First-principles data

We ran r2SCAN, harmonic on CsSrI3 (Cmcm) and found that its r2SCAN wavenumber of the lowest Γ-point optical phonon (negative when imaginary) is 27 1/cm, its max. phonon frequency at q = 0 (r2SCAN, without NAC) is 130 1/cm, its r2SCAN minimum phonon frequency ω_min over cell-doubling modes (< 0 if imaginary) is 15 1/cm, its r2SCAN imaginary soft-mode frequency (most negative value, 0 if none) is 0 1/cm, its highest phonon frequency calculated with r2SCAN is 152 1/cm and its phonon DOS centroid (r2SCAN) is 65 1/cm.